First-principles data

compound; space group; system; theory; remark; result
an intermediate of the gas-phase reaction Si(OCH3)3(CH2CH2CH3) + cyclo[OSiH2OSiH2OSiH2] → Si(OCH3)2(CH2CH2CH3)(OSiH2OSiH2OSiH2OCH3); -; "singlet, with both the old and the new bonds; second reactant: a molecular model of a siloxane ring of three Si; surface modeled: silica"; ωB97X-D3(BJ); -; "entropy change from the isolated reactants at 298 K and 1 bar -210.4 J/(mol K); O–Si bond length (additional bond between the reactants) 2.02 Å; MBO of the extra O–Si bond between the two reactants 0.41; net Hirshfeld charge on the first reactant moiety 0.17 e"
ScRh₃C; No. 221; r²SCAN geometry; HSE06 hybrid DFT; its Fermi surface is small, so slight doping could change this greatly; ρ₀λ product (constant mean free path approximation) 251 ×10⁻¹⁶ Ω m²
isolated slab with 16 metal-atom layers built from bulk P21/c HfO₂ in the (011) orientation; -; pristine surface; r²SCAN+rVV10; not checked against measurements; "cation interlayer distance d_1,2, counted from the surface and averaged over the two sides of the slab 1.255 Å; cation interlayer distance d_2,3, counted from the surface and averaged over the two sides of the slab 2.269 Å; cation interlayer distance d_3,4, counted from the surface and averaged over the two sides of the slab 1.481 Å; cation interlayer distance d_4,5, counted from the surface and averaged over the two sides of the slab 2.158 Å; cation interlayer distance d_5,6, counted from the surface and averaged over the two sides of the slab 1.514 Å; cation interlayer distance d_6,7, counted from the surface and averaged over the two sides of the slab 2.142 Å"
gas-phase dissociative electron attachment e⁻ + Al(OiPr) → Al + OiPr⁻; -; -; PBE0-D3(BJ)//ωB97X-D3(BJ); not checked against measurements; minimum energy thermochemically required for the reaction at 0 K 3.24 eV
In-Ga-Zn oxide (amorphous, 2:1:2 metal atomic ratio); -; "In atom (bonded to 5 O; 3.25 Å from the defect) at an O vacancy (charge 0; the missing O was bonded to 3 In; nearest metals In at 1.8 Å, In at 1.9 Å, In at 2.5 Å, In at 3.2 Å and Zn at 3.5 Å)"; r2SCAN meta-GGA; "not checked against measurements; a learned potential made the glass; with the core hole its sign may differ"; "initial-state In 1s core-level shift (CLS) from the mean In binding energy in the defect-free film 0.04 eV; initial-state In 1s core-level binding energy shift relative to the same atom in the defect-free structure 0.06 eV"
Pca21-phase Hf₀.₅Zr₀.₅O₂ with yttrium on 6.25% of its cation sites, 1.56% of its O sites vacant to compensate and a further 3.12% vacant without compensation; -; at zero stress, single quasirandom Hf₁₅Zr₁₅Y₂O₆₁ supercell without domain walls, tensor axes: 1 long axis, 3 along P (P = 0 in fluorite); r²SCAN+rVV10; -; "clamped-ion contribution to the piezoelectric constant e33 0.58 C/m2; internal-strain term of e33 -2.28 C/m2; elastic constant C33 without internal-strain relaxation 417 GPa"
Si₂H₆ on tetragonal WSi₂(112) with Si termination; -; -; optB88-vdW//rev-vdW-DF2; the same calculation in rev-vdW-DF2 missed its lab check on binding energies; "harmonic Gibbs free energy of adsorption at 10 Pa and 200 °C 0.62 eV; harmonic Gibbs free energy of adsorption at 10 Pa and 300 °C 0.84 eV; harmonic Gibbs free energy of adsorption at 10 Pa and 400 °C 1.05 eV"
SiH2Cl adsorbed on Si-terminated HfSi(210) (axes b < c < a); -; -; optB88-vdW//rev-vdW-DF2; the same calculation in rev-vdW-DF2 missed its lab check; formation energy referenced to gas-phase SiH₄, HCl and H₂ -2.07 eV
Si-terminated C49-TiSi₂(021) slab (cell edges a < c < b) with adsorbed SiI₂CH₃; -; -; rev-vdW-DF2; this method missed its lab check; energy of formation from CH₄(g), SiH₄(g), HI(g) and H₂(g) -2.31 eV
polar o-Hf₀.₅Zr₀.₅O₂ with 9.38% of the cations replaced by Si; -; at zero stress, single quasirandom Zr₁₅Hf₁₄Si₃O₆₄ supercell without domain walls, tensor axes: 1 long axis, 3 along P (P = 0 in fluorite); DFT-LDA; "not checked against measurements; uncertain, as one strain is very soft"; "piezoelectric charge constant d31 -2.8 pm/V; piezoelectric charge constant d32 -1.6 pm/V; piezoelectric charge constant d15 -4.2 pm/V; piezoelectric charge constant d24 12.4 pm/V"
zirconium monocarbide; No. 225; substitutional ruthenium on the carbon site; RPBE on r²SCAN geometries; not checked against measurements; solution energy of Ru relative to bulk Ru and diamond 6.06 eV
the reactant complex of the gas-phase reaction HfCpCl3 + Si(OH)(OSiH3)3 → Hf(OSi(OSiH3)3)CpCl2 + HCl; -; "singlet; second reactant: a molecular model of a lone silanol; surface modeled: silica"; PBE0-D3(BJ)//ωB97X-D3(BJ); not checked against measurements; enthalpy at 298 K with respect to the infinitely separated reactants -58.1 kJ/mol
clean (110) surface of tungsten; -; "reaction Mo(CO)6 → Mo(CO)5* + CO* at a full inhibitor layer of butylamine (bound by BuNH2 → C4H10N* + ½ H2; 6.1 per nm²), less one molecule per cell,, 1.48 nm² periodic slab, gas held at 10 Pa"; transition-state theory on optB88-vdW//r²SCAN+rVV10; "not checked against measurements; from a constrained structure, not a true saddle; the inhibitors move aside, over an unknown barrier; the top may be a constrained point on the way into the layer; with estimated vibrations"; "lg(r_net / s⁻¹) per site, competing pathways excluded, T = 150 °C -32.9; lg(r_net / s⁻¹) per site, competing pathways excluded, T = 250 °C -27.0; lg(r_net / s⁻¹) per site, competing pathways excluded, T = 350 °C -23.0"
clean (111) surface of copper; -; reaction CoCp2 → Co(C5H5)* + C5H5* (CoCp2 = bis(cyclopentadienyl)cobalt), simulation cell cross-section 0.88 nm²; rev-vdW-DF2//r²SCAN+rVV10; not checked against measurements; reaction energy before product desorption, relative to the separated reactants -1.10 eV
β-silicon nitride; No. 176; complex of substitutional carbon on the silicon site and a nitrogen-site vacancy, charge +3, on the N site with 3 Si at 1.73 Å, atom: N with 1 C at 1.40 Å and 2 Si at 1.82 to 1.84 Å, 1.4 Å from the defect; PBEsol ΔSCF on r²SCAN geometries; such values missed their lab check; "N 1s BE shift referenced to the same crystallographic site in the pristine host 2.54 eV; N 1s core-level binding energy shift relative to the average over N sites in the perfect crystal 2.63 eV"
gaseous MoOCl(OH)⁻; -; doublet, anion of: chloro(hydroxo)oxomolybdenum; ωB97X-D3(BJ); -; "zero-point energy 0.443 eV; harmonic frequency of the softest vibrational mode 124 1/cm; highest harmonic frequency ω_max 3840 1/cm"
bare CoSi2(111), ending in a Si-Co-Si trilayer; -; reacted GeCl4 (split into Cl3Ge (on Co and Si) and Cl (on Co and Si)), coverage 0.91 per nm²; r²SCAN on r²SCAN+rVV10 geometries; other products may be lower; work function with the adsorbate present 5.38 eV
substitutional hydrogen on an oxygen site, H_O, in amorphous indium gallium tin oxide (In:Ga:Sn = 4:1:1); -; charge state -1, H bonded to two In atoms (1.93 and 2.02 Å), closest O 2.38 Å away from H; r2SCAN meta-GGA; "a learned potential made the glass; this method's wavenumbers just missed their lab check"; "highest harmonic wavenumber of H 1365 1/cm; net charge on H by Bader partitioning -0.49 e"
hydroxylated monoclinic ZrO2(-111), with 4.5 bridging OH per nm²; -; reaction O-H* + MoO2Cl2 → O-MoOCl2(OH)*, 1.33 nm² cell; optB88-vdW//r²SCAN+rVV10; "r2SCAN+rVV10 missed its lab check on barriers; includes a rearrangement of the surface"; activation barrier relative to the adsorbed state 1.17 eV
regular Si–O bond near the a-SiO₂/a-InGaZnO₄ interface (model 2); -; 2.1 Å into the amorphous SiO2 from interface 1, total charge 0, reaction: Si-O + HF → Si-F + H-O; HISS + transition-state theory with a kT/h prefactor; "one path at one site in one model; may include a change elsewhere in the stack; not checked against measurements"; "log10 of the ZPE-corrected forward rate constant in s⁻¹ at 125 °C -11.6; log10 of the ZPE-corrected forward rate constant in s⁻¹ at 400 °C -1.4; log10 of the reverse-reaction rate per second with zero-point vibrational energy correction, 125 °C 3.2; log10 of the reverse-reaction rate per second with zero-point vibrational energy correction, 400 °C 7.4"
CH₃NCH₂ surface species on a TaSi₂(10-12) slab with silicon termination; -; -; detailed balance with unit sticking on RPBE//rev-vdW-DF2; the same calculation in rev-vdW-DF2 missed its lab check on binding energies; "desorption rate constant at 200 °C, log10(k/s⁻¹) 9.1; desorption rate constant at 300 °C, log10(k/s⁻¹) 10.7; desorption rate constant at 400 °C, log10(k/s⁻¹) 11.8"
amorphous SiO2 with 4.1 OH per nm²; -; "reaction Ru(dmbd)(CO)3 → Ru(dmbd)(CO)2* + CO (Ru(dmbd)(CO)3 = tricarbonyl(2,3-dimethylbutadiene)ruthenium) at a full inhibitor layer of bis(dimethylamino)dimethylsilane (bound by SiMe2(NMe2)2 + H* → SiC4H12N* + C2H7N; 2.1 per nm²), 1.45 nm² cell, gas at 10 Pa"; transition-state theory on rev-vdW-DF2//r²SCAN+rVV10; "not checked against measurements; one patch of a glass that a learned potential made; the slab has a lower form; with estimated vibrations"; log10 of the first-order rate constant for reaction of the adsorbed species, in s⁻¹, at 250 °C -11.9
hydrogen-free silicon oxycarbide glass with 9 atomic percent carbon (simulated as Si₄₂C₁₀O₆₄); -; reaction Si-O + HF → Si-F + H-O of one molecule with one Si-O bond, at one 1.68 Å bond picked for a low product, with the attacked Si bonded to 3 O and 1 C, and the leaving O to 2 Si at an angle of 125° to the bond, at the transition state; r²SCAN+rVV10; the glass is a bond-switching model; "net charge on the attacked Si by Bader partitioning 3.12 e; Bader charge on the leaving O atom -1.57 e; Bader charge of the fluorine from the molecule -0.79 e; partial charge (Bader) on the transferred H 0.72 e"
zinc-blende GeSi; F-43m; Mn on Ge's site, ordered model, neutral, 3 unpaired electrons; PBEsol (partly with r²SCAN force constants) + T-matrix and Boltzmann transport; "the same calculation in r2SCAN missed its lab check; leaves out scattering by the defect's spin or reorientation; rough, as its electronic state depends on the k-points; the real, disordered material conducts heat much less well"; "lattice heat conductivity for 1 × 10¹⁷ defects per cubic centimetre at 300 K 106 W/mK; lattice component of the thermal conductivity at 300 K with 1 × 10¹⁸ defects per cm³ 92.8 W/mK; lattice thermal conductivity at 300 K for a defect concentration of 1 × 10¹⁹ cm⁻³ 60.7 W/mK; κ_latt(300 K) at a defect concentration of 1×10²⁰ cm⁻³ 25.3 W/mK; lattice part of the thermal conductivity at 300 K with 1 × 10²¹ defects per cm³ 7.49 W/mK"